First-principles data

Crystal & System & Method & Entropy at 298 K and 1 bar relative to the separated reactants [J/(mol K)] & Sc-Al distance (additional bond between the two reactants) [Å] & Sc-Al Mayer bond order (additional bond between the two reactants) & C-Al distance (additional bond between the two reactants) [Å] & C-Al Mayer bond order (additional bond between the two reactants) & Total Hirshfeld charge on the first reactant's atoms [e] \\
\hline
the reactant complex of the gas-phase ligand exchange Sc(CH3)Br2 + Al(CH3)3 → Sc(CH3)2Br + Al(CH3)2Br & singlet & ωB97X-D3(BJ) & -211.8 & 2.78 & 0.18 & 2.12 & 0.55 & -0.02 \\